Li<sub>2</sub>Mn<sub>3</sub>VO<sub>8</sub> in Cmc2<sub>1</sub> by PBE+U → formation energy -2.18 eV/atom
trizinc diphosphide (Zn<sub>3</sub>P<sub>2</sub>) in Pn-3m by PET-MAD-S 1.6 (machine-learned potential) → formation energy -0.10 eV/atom; vs measured: Zn3P2 (P42/nmc): formation enthalpy = -165.3 kJ/mol (298 K)